{"compound": "solid C2H4Cl6Si2 (SMILES Cl[Si](Cl)(Cl)CC[Si](Cl)(Cl)Cl)", "system": "molecular crystal, space group P21/c, 2 formula units per primitive cell", "method": "rev-vdW-DF2", "⟨Si–Cl⟩ [angstrom]": 2.052, "⟨Si–C⟩ [angstrom]": 1.866, "shortest intermolecular chlorine–chlorine contact distance [angstrom]": 3.39, "shortest intermolecular d(Cl···Si) [angstrom]": 4.19, "shortest intermolecular d(Cl···C) [angstrom]": 3.80}
{"compound": "solid Si3O3Cl6 (SMILES Cl[Si]1(Cl)O[Si](Cl)(Cl)O[Si](Cl)(Cl)O1)", "system": "molecular crystal, space group P-1, 2 formula units per primitive cell", "method": "rev-vdW-DF2", "⟨Si–Cl⟩ [angstrom]": 2.025, "⟨Si–O⟩ [angstrom]": 1.641, "shortest intermolecular chlorine–chlorine contact distance [angstrom]": 3.51, "shortest intermolecular d(Si···O) [angstrom]": 3.73, "shortest intermolecular d(Cl···Si) [angstrom]": 4.14}